Simulation summary

Compound	Symmetry	Functional	Remark	Energy of mixing from Pb5Sn3S8 and Cd5Sn3S8 in the Pmm2 structure [meV/atom]
Cd4PbSn3S8	Pmm2	DFT (LDA)	doubtful: it includes the strain energy of another functional's geometry	4.359